Compound & Space group & System & measured & Method & Remark & Result \\
\hline
TaRu$_4$Al$_3$ & Cmmm & - & - & PET-MAD-S 1.6 (machine-learned potential) & - & bulk modulus B$_0$ 204 GPa \\
Au4SnSb & P4mm & - & - & GGA-PBEsol & - & bulk modulus B$_0$ 108 GPa \\
MnCoC$_2$ & Pm & - & - & optPBE-vdW & - & ΔE$_f$ 0.4 eV atom⁻¹ \\
open-framework silicon (Si24) & - & uniaxial [001] strain of +1.6%, laterally clamped & unstrained Si (phase not stated): hole mass 0.56 m_e (4.2 K) & r²SCAN & - & directionally averaged hole effective mass (harmonic mean) 0.295 m0; ΔE vs. the undeformed cell 2.599 meV atom⁻¹; applied uniaxial stress (σ > 0 for tension) 2.383 GPa \\
Ba$_2$CoAu & R3m & - & - & PET-OMat-S (machine-learned potential) & - & elastic stiffness constant C$_{11}$ 42.22 GPa; elastic stiffness constant C$_{12}$ 19.80 GPa; elastic stiffness constant C$_{13}$ -0.01 GPa; elastic stiffness constant C$_{33}$ -0.40 GPa; elastic stiffness constant C$_{44}$ -0.15 GPa \\
Co$_2$Ga$_2$Ge & P-3m1 & under biaxial strain of -2% in the (0001) plane & - & r²SCAN & - & average DOS within approximately ±0.2 eV of the Fermi level 0.583 states/eV per atom; average in-plane normal stress (+ tensile, − compressive) -7.110 GPa \\
Pd$_2$Ni$_2$GeSi & P4mm & - & - & PET-OMat-S (machine-learned potential) & without LO-TO splitting & highest Γ-point phonon frequency 401 cm-1 \\
Ta$_2$MnPd$_9$ & I4/mmm & ε_[100] = +2.4%, uniaxial & - & HSE & not the ground state & atomic volume 15 Å³/atom \\
Ba$_3$ZrTi$_2$O$_9$ & Amm2 & under biaxial strain of +0.5% in the (001) plane & - & AK13 & doubtful & directionally averaged hole effective mass (harmonic mean) 1.711 m0 \\
Ag$_3$Zn$_2$F$_7$ & I4/mmm & under an applied pressure of 16 GPa & - & optB88-vdW & - & electron band mass 0.40 m0 \\
Mg$_4$NiSTe$_4$ & I-4 & - & - & LAK & doubtful: it includes the strain energy of another functional's geometry & ΔE$_f$ -0.9 eV atom⁻¹ \\
Ga$_2$AlB$_2$N$_5$ & Imm2 & +5.4% shear deformation between [010] and [001] & - & r²SCAN & - & strong optical absorption onset E$_{onset}$ at 10 μm⁻¹ 4.854 eV; reflectance R at λ = 589 nm 15.15 %; refractive index n (λ = 589 nm) 2.275; extinction coefficient κ (λ = 589 nm) 0.000; refractive index n (λ = 193 nm) 2.791; extinction coefficient κ (λ = 193 nm) 0.485 \\
Hg$_2$SiTe$_4$ & I-42m & - & - & MACE-MPA-0 (machine-learned potential) & - & lowest optical phonon frequency at Γ (imaginary shown as negative) 36.83 cm-1 \\
Sr$_3$SnF$_2$ & Cmcm & under an applied pressure of 1 GPa & - & evGW0@r2SCAN & - & calculated direct band gap 1.860 eV; median energy of optical transitions 3.069 eV \\
TaNbVN$_3$ & P3m1 & under biaxial strain of +0.5% in the (0001) plane & - & r²SCAN & - & ε$_⊥$ (normal to the (0001) plane) -0.163 % \\
TaWCo4 & P-3m1 & - & - & GGA-PBEsol & - & atomic volume 12 Å³/atom \\